{"compound": "crystalline Hf₃NbN₄/HfO₂ interface, with 7 O/nm² at the interface", "method": "r²SCAN", "remark": "a learned potential made the glass", "Φm of the separated electrode [eV]": 5.360}
{"compound": "C solute in Pd at 900 K", "method": "r²SCAN", "free energy change per solute atom on segregation from the bulk to grain boundaries [eV]": -0.090, "E_seg at the most stable site [eV]": -0.477, "solute relaxation volume [Å^3]": 8.588}
{"compound": "Fm3̄m Ag (110) on top of I4₁22 CdAs₂ (110)", "method": "r2SCAN+rVV10", "remark": "this method failed a lab check: work of separation", "ideal work of separation [J m-2]": 1.39}
{"compound": "amorphous SiO₂/predominantly crystalline HfO₂ with an oxide layer of scandium at 10.9×10¹⁴ cations/cm²", "method": "r2SCAN with HSE06's opening", "remark": "a learned potential made the glass; this method failed its lab check", "calculated energy gap of the slab [eV]": 4.984}